orthorhombic IrCaB (space group Cmce) was studied in r2SCAN, where its magnitude of C<sub>Q</sub>(Ir) equals 1145 MHz and its highest Ir NQR frequency equals 578 MHz. BaHgGa2Cl8 (space group No. 148) was studied in r2SCAN+rVV10, where its magnitude of C<sub>Q</sub>(Hg) equals 6.72 MHz and its highest Hg NQR frequency equals 3.36 MHz. tetragonal AuCuGe (space group P4/nmm) was studied in r2SCAN, where its magnitude of C<sub>Q</sub>(Au) equals 107 MHz and its highest Au NQR frequency equals 53.6 MHz. Within r2SCAN+rVV10, hexagonal HgNaSb (space group P6<sub>3</sub>mc) is found to have a magnitude of C<sub>Q</sub>(Hg) of 62.8 MHz and a highest Hg NQR frequency of 31.4 MHz. Within r2SCAN, orthorhombic IrNi<sub>6</sub>V (space group Amm2) is found to have a magnitude of C<sub>Q</sub>(Ir) of 149 MHz and a highest Ir NQR frequency of 79.6 MHz. Within r2SCAN, Mg3Ir2In3 (space group P-62m) is found to have a magnitude of C<sub>Q</sub>(Ir) of 79.6 MHz and a highest Ir NQR frequency of 39.8 MHz. trigonal IrPtRbO<sub>6</sub> (space group P312) was studied in r2SCAN, where its magnitude of C<sub>Q</sub>(Ir) equals 856 MHz and its highest Ir NQR frequency equals 428 MHz. La6CuAl (space group I4/mmm) was studied in r2SCAN, where its magnitude of C<sub>Q</sub>(Al) equals 0.219 MHz and its highest Al NQR frequency equals 0.066 MHz. Within r2SCAN, orthorhombic Zn<sub>2</sub>AuHf (space group Cmcm) is found to have a magnitude of C<sub>Q</sub>(Au) of 331 MHz and a highest Au NQR frequency of 167 MHz. orthorhombic AuLaSi<sub>2</sub> (space group Cmcm) was studied in r2SCAN, where its magnitude of C<sub>Q</sub>(Au) equals 40.0 MHz and its highest Au NQR frequency equals 20.9 MHz. Within r2SCAN, tetragonal Au<sub>2</sub>Cu<sub>2</sub>Ti<sub>3</sub> (space group I4/mmm) is found to have a magnitude of C<sub>Q</sub>(Au) of 224 MHz and a highest Au NQR frequency of 112 MHz. Within r2SCAN, Zr2MnIr (space group P4/mmm) is found to have a magnitude of C<sub>Q</sub>(Mn) of 1.52 MHz, a highest Mn NQR frequency of 0.455 MHz, a zz component of the Ir electric-field-gradient tensor in its principal axis system of 11.9 ×10²¹ V/m², an iridium electric field gradient (EFG) asymmetry parameter of 0.00, a magnitude of C<sub>Q</sub>(Ir) of 234 MHz and a highest Ir NQR frequency of 117 MHz.